Sn₄AgAuPd₂ (space group #164), +1.5% [0001] uniaxial strain | HSE06 | computed Eg 0.0 eV
Cu₃Ag₄Ni (space group #12), fixed Ag₄PtCu₃ cell | r2SCAN | computed Eg 0.0 eV
ordered Hf₀.₅Zr₀.₅B₂ (space group #191), biaxial ε∥ = -3%, (101̄0) plane | r2SCAN | computed Eg 0.0 eV
CdCu₂GeSeS₃ (space group #8), ordered, space group Cm, 67% unlike pairs | HSE06 | computed Eg 1.5 eV
PbSn₃Pd₂Ca₂ (space group #8) | v2-sregTM | computed Eg 0.0 eV
TiPbAs₂O₈ (space group #12), biaxial ε∥ = +4.5%, (010) plane | r2SCAN | computed Eg 2.9 eV
GaInLi₂Se₂Te₂ (space group #42) | HSE06 | computed Eg 1.3 eV
TlBiF₆ (space group #225), +1.2% [001] uniaxial strain | GLLB-SC | computed Eg 3.7 eV